DFT results

r²SCAN+rVV10 predicts that triclinic C₁₂H₁₇NO₂S₄ (P1̄, no. 2) has a number of electrons in occupied 2p states per C atom of 3.0, a C 2p-band center vs. VBM (occupied states) of -5.01 eV, a number of electrons in occupied 1s states per H atom of 0.7, a H 1s-band center vs. VBM (occupied states) of -5.54 eV, a number of electrons in occupied 2p states per O atom of 4.8 and an O 2p-band center vs. VBM (occupied states) of -3.50 eV.